Al on the Sc site at the Σ5 (210)[001] symmetric tilt grain boundary of L1_2 Al3Sc, solute coverage 0.89 atoms/nm²
functional: PBEsol
remark: not checked against measurements
segregation energy from the same sort of site in bulk Al3Sc (negative if bound) (most stable site): -0.37 eV